DFT results

CaB4S7 [Pmn21], S_i
functional: r2SCAN with HSE06 band edges
(+2/+1) charge transition level above the VBM: 0.67 eV
(+2/+1) charge transition level below the CBM: 3.10 eV
(+1/0) charge transition level above the VBM: 1.18 eV
(+1/0) charge transition level below the CBM: 2.60 eV
(0/-2) charge transition level above the VBM: 3.60 eV
(0/-2) charge transition level below the CBM: 0.17 eV

ZnPtF6 [R-3], F vacancy
functional: r2SCAN with HSE06 band edges
(+1/0) charge transition level above the VBM: 1.19 eV
(+1/0) charge transition level below the CBM: 3.17 eV
(0/-1) charge transition level above the VBM: 3.31 eV
(0/-1) charge transition level below the CBM: 1.05 eV

Cu2InAlTe4 [I-4], Te vacancy
functional: r2SCAN+rVV10 with HSE06 band edges
(0/-2) charge transition level above the VBM: 1.16 eV
(0/-2) charge transition level below the CBM: 0.39 eV

chalcopyrite cadmium germanium diarsenide, Al_Ge
functional: HSE06 hybrid DFT
(0/-1) charge transition level above the VBM: 0.01 eV
(0/-1) charge transition level below the CBM: 0.51 eV